Simulation summary

Calculations on P6/mmm ScB2(10-11) on F-43m ZnS(110) with r²SCAN+rVV10 with HSE06 band edges (remark: this method failed a lab check: a barrier's change between two metals on one substrate) yield an electron barrier of 1.22 eV and a hole barrier of 2.19 eV.
Calculations on BaS (100) on top of CdZnTe2 (100) [zincblende (110)], coincidence cell 2 with r²SCAN+rVV10 yield a work of separation of 0.349 J/m², a shortest distance across of 2.69 Å and an interface dipole of -1.51 eV.
Calculations on Re(0001) on TaN-ended Ta2N(10−11) (ε-Fe2N structure) with r²SCAN+rVV10 yield a work of separation of 3.59 J/m², a work of adhesion (at most twice the metal's surface energy) of 3.59 J/m², a contact angle of 83.2 degrees and a spacing of 2.11 Å.
Calculations on ThRh3 (100) on top of cubic ZnS (110) with r²SCAN+rVV10 yield a shortest distance across of 2.27 Å and an interface dipole of -0.127 eV.